Calculated properties

We ran r²SCAN on interstitial O near the interface of amorphous HfO2 on amorphous Al2O3 (4.9 Å into the amorphous Al2O3 from interface 1, bonded to 2 Al + 1 O at charge 0, bonded to 3 Al at charge -2) (remark: one site in one model; a metastable level in HSE06; the defect moves or rebonds away from this site; not converged with the cell's size; its depth differs with its charge; the same calculation in HSE06 missed its lab check) and found that its Fermi level above the amorphous HfO2 VBM at which charge states 0 and -1 have equal formation energy is 1.42 eV and its Fermi level above the amorphous HfO2 VBM at which charge states -1 and -2 have equal formation energy is 1.17 eV.